Computed values

According to r²SCAN, a random alloy of Gd0.375Sc0.625AlO3 in Pnma has an E_form of -3.54 eV/atom.

At the r2SCAN+rVV10 with HSE06 band edges level, a S vacancy in InAsS4 in I-4 (at the chemical potential limit most favorable to the defect) shows a formation energy ΔEf with the Fermi level at the center of the bandgap of 1.03 eV.

According to r²SCAN, AgCoO2 in P6_3/mmc has a calculated bandgap energy of 1.08 eV.

At the HSE06 level, the (100) facet of LaInF6 in Fm-3m (outermost layer F, subsurface LaInF4, from the bulk band edges) shows an E_vac − E_CBM of 3.19 eV.